Computed values

Y$_{3}$AgZn$_{2}$ [No. 123] was studied in r2SCAN meta-GGA, where its density of states N(E) averaged over approximately E$_{F}$ ± 0.4 eV equals 0.744 states/eV per atom.

Within DFT (PBEsol), Nb$_{7}$Ge [No. 200] is found to have a B$_{0}$ of 184 GPa.